DFT results

| Compound | Space group | Functional | Result |
|---|---|---|---|
| ordered AlAs$_{0.2}$Sb$_{0.8}$ | I$\bar{4}$m2 | PBEsol | aggregate shear-wave velocity V$_{S}$ 2.706 km/s; θ$_{D}$ from the mean sound velocity 295.4 K |
| Al3PAs2 | I-4m2 | SG4 | aggregate shear-wave velocity V$_{S}$ 3.482 km/s; θ$_{D}$ from the mean sound velocity 413.0 K |
| Al3GaTe6 | P1 | SevenNet-0 (machine-learned potential) | aggregate shear-wave velocity V$_{S}$ 1.546 km/s; θ$_{D}$ from the mean sound velocity 160.1 K |
| NaCl-type magnesium selenide | - | PBEsol | aggregate shear-wave velocity V$_{S}$ 3.240 km/s; θ$_{D}$ from the mean sound velocity 391.9 K |
| YMnPb | P6$_{3}$/mmc | PBEsol | aggregate shear-wave velocity V$_{S}$ 2.123 km/s; θ$_{D}$ from the mean sound velocity 251.1 K |
| Ca$_{3}$SeTe$_{2}$ | Immm | rev-vdW-DF2 | aggregate shear-wave velocity V$_{S}$ 2.682 km/s; θ$_{D}$ from the mean sound velocity 284.1 K |
| Ga4AlSb5 | I-4 | PBEsol | aggregate shear-wave velocity V$_{S}$ 2.415 km/s; θ$_{D}$ from the mean sound velocity 261.0 K |
| Ag$_{4}$Zn$_{2}$Si$_{2}$Se$_{3}$S$_{5}$ | P1 | PBEsol | aggregate shear-wave velocity V$_{S}$ 2.034 km/s; θ$_{D}$ from the mean sound velocity 245.8 K; hole effective mass (harmonic mean over directions) 0.583 m₀ |
| B6As5N | P31m | PET-OMAD-S (machine-learned potential) | aggregate shear-wave velocity V$_{S}$ 5.119 km/s; θ$_{D}$ from the mean sound velocity 731.2 K |
| Al4Sb3As | P21 | PBEsol | aggregate shear-wave velocity V$_{S}$ 2.661 km/s; θ$_{D}$ from the mean sound velocity 301.4 K |
| Pb$_{3}$SnSe$_{2}$S$_{2}$ | C2/m | PBEsol | aggregate shear-wave velocity V$_{S}$ 2.011 km/s; θ$_{D}$ from the mean sound velocity 223.6 K |
| PdSnSb2 | Cmmm | HSE06 | aggregate shear-wave velocity V$_{S}$ 1.493 km/s; θ$_{D}$ from the mean sound velocity 173.2 K |